[transition-state theory on rev-vdW-DF2//r2SCAN+rVV10] bare Cu(111), (cyclopentadienyl)tris(dimethylamido)hafnium adsorbed on a full inhibitor layer of isopropanol (bound by iPrOH → C3H7O* + ½ H2; 3.4 per nm²), less one molecule per cell,, 1.48 nm² cell, gas at 10 Pa (remark: not checked against measurements; with estimated vibrations): log10 θ_mol,eq (fractional, non-reactive) at 250 °C = -7.2